Simulation summary

1. Ag$_{2}$SiTeO$_{6}$ (R3), +1.2% biaxial strain parallel to (0001): DFT-LDA (remark: doubtful: the gap is so narrow that the bands may be inverted) reciprocal of the direction-averaged inverse hole effective mass 1.580 m_e
2. InGa$_{3}$Se$_{4}$ (P3m1): PBE+D3(BJ) reciprocal of the direction-averaged inverse hole effective mass 0.186 m_e
3. GaAl$_{3}$O$_{6}$ (Cm): PW91 reciprocal of the direction-averaged inverse hole effective mass 3.506 m_e
4. 4H-SiC (P63mc), +3% uniaxial strain along [0001]: GGA-PBEsol reciprocal of the direction-averaged inverse hole effective mass 0.674 m_e; vs experiment: unstrained SiC (4H, P63mc): hole mass 1 m_e (300 K)
5. β-silicon nitride, -1% uniaxial strain parallel to [0001]: DFT-LDA reciprocal of the direction-averaged inverse hole effective mass 0.992 m_e
6. Si3Ge3N8 (R3): GGA-PBE (remark: doubtful) reciprocal of the direction-averaged inverse hole effective mass 1.497 m_e
7. cubic perovskite LAO, -1.5% uniaxial strain parallel to [110]: PBE+D4 (remark: doubtful) reciprocal of the direction-averaged inverse hole effective mass 0.913 m_e
8. KBiTi2O6 (I-42m): r2SCAN meta-GGA (remark: doubtful) reciprocal of the direction-averaged inverse hole effective mass 1.487 m_e
9. SiO2 (Ima2), +1.5% biaxial strain in the (001) plane: revPBE+D3 (remark: doubtful: it relaxed to a cell whose proportions differ from the given one's by over 8%) reciprocal of the direction-averaged inverse hole effective mass 3.247 m_e, E$_{strain}$ 3.659 meV/atom, mean in-plane normal stress in the tension-positive convention 2.266 GPa
10. YLuO$_{3}$ (R3c): GGA-PBEsol (remark: doubtful) reciprocal of the direction-averaged inverse hole effective mass 1.834 m_e
11. Sn$_{2}$GeSiO$_{8}$ (Pmmm): mBJ reciprocal of the direction-averaged inverse hole effective mass 2.119 m_e
12. Ca$_{2}$TiSnO$_{6}$ (Pmm2): r2SCAN meta-GGA reciprocal of the direction-averaged inverse hole effective mass 1.614 m_e
13. half-Heusler TaFeSb (F$\bar{4}$3m): r2SCAN meta-GGA reciprocal of the direction-averaged inverse hole effective mass 0.921 m_e, Voigt–Reuss–Hill shear modulus 97.81 GPa, E$_{VRH}$ 250.0 GPa, elastic stiffness c11 354.9 GPa, elastic stiffness c12 104.1 GPa
14. GeHfO$_{4}$ (P2$_{1}$/m), +3% uniaxial strain parallel to [100]: GGA-PBEsol (remark: doubtful) reciprocal of the direction-averaged inverse hole effective mass 2.992 m_e
15. 8H-ZnS (P63mc): BLYP+D3 reciprocal of the direction-averaged inverse hole effective mass 0.407 m_e; vs experiment: ZnS (phase not stated): hole mass 0.59 m_e
16. YInGeSiO$_{7}$ (P1), -1% biaxial strain parallel to (001): GGA-PBE (remark: doubtful) reciprocal of the direction-averaged inverse hole effective mass 1.918 m_e